Pd₇Ag (C2/m) / r²SCAN+D3(BJ)-ATM (remark: doubtful: it includes the strain energy of another functional's geometry) / alloy formation energy referenced to the P63/mmc phases of silver and palladium: -20.50 meV/atom